DFT results

Within r2SCAN+rVV10, WF6 adsorbed on bare TiN(111), ending in Ti (coverage 1.08 per nm², intact) (remark: partly dissociated, with a bond stretched by over 18%; the slab's magnetism is unchecked; the slab's magnetism is probably much exaggerated; at best metastable, as a reacted form is lower in r2SCAN+rVV10) is found to have a closest bonding distance of adsorbate F to surface Ti of 2.21 angstrom and a largest change in W-F bond length on adsorption of 0.392 angstrom.